Mo2TaBC (space group Pmc2_1, no. 26) by TM => DOS within ~0.4 eV of EF 0.512 states/eV per atom
Sc2ZnAl3 intermetallic (space group P6_3/mmc, no. 194), Sn dopant on a Zn site, 1/6 substitution by DFT (r2SCAN) => DOS within ~0.4 eV of EF 0.612 states/eV per atom
cubic niobium-tin, Zr dopant on a Nb site, 1/24 substitution by hybrid DFT (HSE06) (remark: doubtful: the cells may differ in a second way, such as a distortion that only some of them made, so their differences needn't come from the stated change) => DOS within ~0.4 eV of EF 0.877 states/eV per atom
Pd8Au3 intermetallic (space group C2/m, no. 12), Ag dopant on an Au site (next to 12 Pd), 1/9 substitution by hybrid DFT (HSE06) (remark: doubtful: the cells may differ in a second way, such as a distortion that only some of them made, so their differences needn't come from the stated change) => DOS within ~0.4 eV of EF 0.916 states/eV per atom
Ru3GaAl2 intermetallic (space group Cmmm, no. 65) by r²SCAN+SOC => DOS within ~0.4 eV of EF 0.732 states/eV per atom
scandium silver germanide ScAgGe (space group P-6m2, no. 187) by DFT-PBEsol => DOS within ~0.4 eV of EF 0.383 states/eV per atom
CoPdCuSn intermetallic (space group P3m1, no. 156), Al dopant on a Co site, 1/9 substitution by hybrid DFT (HSE06) => DOS within ~0.4 eV of EF 0.331 states/eV per atom
Ti6RuCu5 (space group Cmm2) by hybrid DFT (HSE06) => DOS within ~0.4 eV of EF 0.521 states/eV per atom
Bi2YbO4I (space group P4/mmm, no. 123), neutral I-on-Bi antisite, 32-atom simulation cell by DFT (r2SCAN) (remark: doubtful) => DOS within ~0.4 eV of EF 1.770 states/eV per atom
hexagonal tantalum diboride by r²SCAN-L => DOS within ~0.4 eV of EF 0.337 states/eV per atom
L12 SnPt3, Au dopant on a Sn site, 1/8 substitution by r²SCAN+SOC => DOS within ~0.4 eV of EF 0.459 states/eV per atom
Y3Pt2Si3 (space group Cmcm) by optPBE-vdW => DOS within ~0.4 eV of EF 0.406 states/eV per atom